PBEsol run on NaLiPbGeCl6 (R3) finished: total (electronic + ionic) dielectric constant = 17.8
r²SCAN+D3(BJ) run on ordered Sc0.875Al0.125N (R-3m) finished: total (electronic + ionic) dielectric constant = 42.1
PBEsol run on ordered In0.8Al0.2P (I-4m2) (remark: doubtful) finished: total (electronic + ionic) dielectric constant = 13.5
PBEsol run on Sc3InSi4O14 (R-3m) finished: total (electronic + ionic) dielectric constant = 31.7